Computed values

compound, symmetry, theory, cell volume per atom [Å^3/atom]
Sb4Se3S3, R3m, HSE06+D3, 24